With PBEsol, we obtain for the (001) face of MoNb in #227 (t_film = 12.8 Å) a density of states N(E) averaged over approximately EF ± 0.2 eV of 1.001 states/eV per atom.
Calculations on Ni3Pd4Co in #156 with HISS yield a density of states N(E) averaged over approximately EF ± 0.2 eV of 0.391 states/eV per atom, an electron spin polarization in an energy window around EF of -52.13 % and a largest local spin magnetic moment μ_spin of 1.963 μB.
With r2SCAN+SOC, we obtain for W2Ti2C3 in #12 a density of states N(E) averaged over approximately EF ± 0.2 eV of 0.333 states/eV per atom.
Calculations on the (10-10) face of Ga3PdCa3Ge2 in #189 (t_film = 6.0 Å) with PBEsol yield a density of states N(E) averaged over approximately EF ± 0.2 eV of 0.885 states/eV per atom.
Calculations on the (10-10) face of Co3Ti2Ge in #194 (t_film = 8.3 Å) with HISS yield a density of states N(E) averaged over approximately EF ± 0.2 eV of 0.596 states/eV per atom.
Calculations on the (11-20) surface of Ti4SnPN2 in P-6m2 (6.2 Å film) with HSE06 yield a density of states N(E) averaged over approximately EF ± 0.2 eV of 0.334 states/eV per atom.
With HSE06, we obtain for Ru2Y4Mg3 in #10 a density of states N(E) averaged over approximately EF ± 0.2 eV of 0.570 states/eV per atom.
With HSE06, we obtain for a (100)-oriented slab of SnCo2Zr2 (roughly 11 angstroms thick, using the ordered phase's crystallographic axes, outermost cobalt atoms replaced by manganese) a density of states N(E) averaged over approximately EF ± 0.2 eV of 0.390 states/eV per atom, an electron spin polarization in an energy window around EF of 38.31 % and a largest local spin magnetic moment μ_spin of 4.315 μB.
With LDA, we obtain for the (101) face of Rh3Hf2Y in #123 (t_film = 9.2 Å) a density of states N(E) averaged over approximately EF ± 0.2 eV of 0.786 states/eV per atom.
With PBEsol, we obtain for a (10-10)-oriented slab of Cu2RhSc3 (parent-cubic {211} orientation, thickness of about 8 Å, with replacement of the outermost copper by silver) a density of states N(E) averaged over approximately EF ± 0.2 eV of 0.824 states/eV per atom.
Calculations on Zn4Au3Mg in #12 with HSE06 yield a density of states N(E) averaged over approximately EF ± 0.2 eV of 0.188 states/eV per atom.
Calculations on the (100) face of AlAuNb in #107 (t_film = 8.9 Å) with r2SCAN yield a density of states N(E) averaged over approximately EF ± 0.2 eV of 0.545 states/eV per atom.
With HSE06, we obtain for the (001) face of InSc2N in #63 (t_film = 11.2 Å) a density of states N(E) averaged over approximately EF ± 0.2 eV of 0.414 states/eV per atom.
Calculations on the (10-10) face of Al2Ir in #189 (t_film = 6.1 Å) with PBEsol (remark: doubtful) yield a density of states N(E) averaged over approximately EF ± 0.2 eV of 0.483 states/eV per atom.
With PBEsol, we obtain for PdNiF2 in R-3m a density of states N(E) averaged over approximately EF ± 0.2 eV of 0.740 states/eV per atom, a mean carrier speed at the Fermi energy of 2.088 10⁵ m/s, an electron spin polarization in an energy window around EF of 14.23 %, a G_VRH of 17.75 GPa, an E_VRH of 47.88 GPa and an elastic stiffness coefficient c11 of 101.6 GPa.
With HSE06, we obtain for RhV4 in #12 a density of states N(E) averaged over approximately EF ± 0.2 eV of 0.526 states/eV per atom.
Calculations on the (11-20) surface of CoNiSn4 in R-3m (4.3 Å film) with HSE06 yield a density of states N(E) averaged over approximately EF ± 0.2 eV of 0.376 states/eV per atom.
Calculations on the (10-10) face of Ti2N in #162 (t_film = 11.8 Å) with r2SCAN yield a density of states N(E) averaged over approximately EF ± 0.2 eV of 0.713 states/eV per atom.
With LDA, we obtain for the (110) surface of MgAgBi in F-43m (21.1 Å film) a density of states N(E) averaged over approximately EF ± 0.2 eV of 0.217 states/eV per atom.
With HSE06, we obtain for the (100) face of Ni5Mo in #65 (t_film = 7.1 Å) a density of states N(E) averaged over approximately EF ± 0.2 eV of 0.486 states/eV per atom.
With HSE06, we obtain for the (110) surface of Sc4RuPd3 in P4/mmm (6.8 Å film) a density of states N(E) averaged over approximately EF ± 0.2 eV of 0.517 states/eV per atom.
With optB88-vdW, we obtain for Pd3Se in Cmcm a density of states N(E) averaged over approximately EF ± 0.2 eV of 0.398 states/eV per atom.
With optB86b-vdW, we obtain for the (110) face of AgRh2Si in #123 (t_film = 8.1 Å) a density of states N(E) averaged over approximately EF ± 0.2 eV of 0.754 states/eV per atom.
Calculations on the (10-11) face of Pb3Ca5 in #193 (t_film = 13.0 Å) with HSE06 yield a density of states N(E) averaged over approximately EF ± 0.2 eV of 0.351 states/eV per atom.
Calculations on Al4RhLa2Ge2 in #139 with r2SCAN+SOC yield a density of states N(E) averaged over approximately EF ± 0.2 eV of 0.422 states/eV per atom.
Calculations on the (10-10) face of GaRu3Sc4 in #166 (t_film = 5.2 Å) with HSE06 yield a density of states N(E) averaged over approximately EF ± 0.2 eV of 0.388 states/eV per atom.
With HSE06, we obtain for a (101)-oriented slab of Ag4RuY5 (roughly 10 angstroms thick, using the ordered phase's crystallographic axes, outermost silver atoms replaced by gold) a density of states N(E) averaged over approximately EF ± 0.2 eV of 0.663 states/eV per atom.
Calculations on the (100) surface of BaZnGe3 in I4mm (9.4 Å film) with PBEsol (remark: doubtful) yield a density of states N(E) averaged over approximately EF ± 0.2 eV of 0.417 states/eV per atom.
Calculations on Co2NiCu3 in P3m1 with r2SCAN yield a density of states N(E) averaged over approximately EF ± 0.2 eV of 0.651 states/eV per atom, an electron spin polarization in an energy window around EF of -54.55 %, a G_VRH of 71.00 GPa, an E_VRH of 188.6 GPa, an elastic stiffness coefficient c11 of 312.9 GPa and an elastic stiffness coefficient c12 of 164.1 GPa.
With HSE06, we obtain for the (111) face of Sn2Sc6O in #225 (t_film = 20.5 Å) a density of states N(E) averaged over approximately EF ± 0.2 eV of 0.950 states/eV per atom.
With r2SCAN, we obtain for the (110) face of Pt3Si in #12 (t_film = 4.5 Å) a density of states N(E) averaged over approximately EF ± 0.2 eV of 0.462 states/eV per atom.
Calculations on a (10-11)-oriented slab of Sn5Pt2 (around 8 Å in thickness) with HSE06 yield a density of states N(E) averaged over approximately EF ± 0.2 eV of 0.369 states/eV per atom.